- CsRbAgBi (space group Ama2): r2SCAN+rVV10 average electron effective mass 0.22 mₑ
- Sc₂Ni₆B (space group R3̄m, #166): r2SCAN meta-GGA unscreened free-electron (Drude) plasma energy 2.87 eV, lowest bare plasma energy over all polarisations 2.46 eV, lowest plasmon frequency 11.29 eV, −Re(ε)/Im(ε) at a wavelength of 633 nm 0.19, solar absorptance of an opaque sample 42 %, luminous transmittance T_lum for a 10 nm thin film 21 %
- BiSb (space group R-3m): r2SCAN+rVV10 electron occupation of the 6s subshell per bismuth atom 1.9, mean energy of the filled bismuth 6s states measured from the Fermi level -11.13 eV, electron occupation of the 6p subshell per bismuth atom 3.1, mean energy of the filled bismuth 6p states measured from the Fermi level -2.99 eV, electron occupation of the 5s subshell per antimony atom 1.8, mean energy of the filled antimony 5s states measured from the Fermi level -9.24 eV
- ZrPd₆Si₄ (space group P6̄m2, #187): r2SCAN meta-GGA ⟨q_Bader⟩(Zr) 1.68 e, ⟨q_Bader⟩(Pd) -0.64 e, ⟨q_Bader⟩(Si) 0.53 e
- RbK₂H₃ (space group Immm, #71): r2SCAN meta-GGA r2SCAN-calculated gap in the absence of spin-orbit effects 3.63 eV
- Y₄CuO₇ (space group C2/m, #12): r2SCAN meta-GGA effective hole mass parallel to b 0.32 mₑ, hole eff. mass (21° from c) 46 mₑ
- Ta₂Mo₄Ga₃C₃ (space group C2/c, #15): r2SCAN meta-GGA ΔEf -0.28 eV/atom
- DyNiIn₂ (space group Cmcm, #63): r2SCAN meta-GGA NN Ni–In separation 2.65 Å, NN Dy–Ni separation 2.91 Å
- CaIn4Sn (space group Cmcm): r2SCAN meta-GGA ΔEf -0.24 eV/atom
- TaMoO₅ (space group C2/c, #15): r2SCAN+U absolute value of the nuclear quadrupole coupling constant of molybdenum 5.05 MHz, highest NQR transition frequency for Mo 1.48 MHz
- ScNiRuSi₂ (space group I4̄m2, #119): r2SCAN meta-GGA ΔEf -0.83 eV/atom
- Ba₃Au₄P₂ (space group C2/m, #12): r2SCAN+rVV10 (remark: metallic, and in good metals electrons carry most of the heat) ratio of bulk to shear moduli (K/G) 2.04, longitudinal sound velocity vL 3.46 km s⁻¹, shear wave velocity 1.88 km s⁻¹, average sound velocity 2.10 km s⁻¹, ΘD 211 K, amorphous limit of the lattice thermal conductivity 0.46 W/(m·K)